Calculated properties

PBE+D3(BJ) run on tetragonal B2SbAs (P-4m2, No. 115), Ge substituting for Sb, substitution level 1/8 (remark: doubtful: it includes the strain energy of another functional's geometry) finished: substitution energy = -0.27 eV
PET-OMat-S (machine-learned potential) run on trigonal GeSi15 (P3m1, No. 156), P substituting for Si (site 1 of 15), substitution level 1/45 finished: substitution energy = 0.15 eV
DFT (PBE) run on rhombohedral ZnGePAs (R3m, No. 160), Al substituting for Zn, substitution level 1/7 finished: substitution energy = -0.58 eV
DFT (PBE) run on tetragonal PtNi3Al4 (P4/mmm, No. 123), Ga substituting for Ni (site 1 of 2), substitution level 1/12 (remark: doubtful) finished: substitution energy = 1.75 eV
r2SCAN meta-GGA run on orthorhombic Li2CoCl4 (Cmmm, No. 65), Sb substituting for Co, substitution level 1/4 (remark: doubtful: it includes the strain energy of another functional's geometry) finished: substitution energy = 0.90 eV
PET-OMat-S (machine-learned potential) run on monoclinic Na2ZnGeO4 (C2/m, No. 12), Ga substituting for Zn, substitution level 1/4 finished: substitution energy = 0.18 eV
r2SCAN meta-GGA run on cubic Mg2AgZn (Fm-3m, No. 225), Cu substituting for Ag, substitution level 1/8 finished: substitution energy = 0.31 eV
DFT (PBE) run on cubic Li2CdPb (Fm-3m, No. 225), In substituting for Cd, substitution level 1/8 finished: substitution energy = -0.07 eV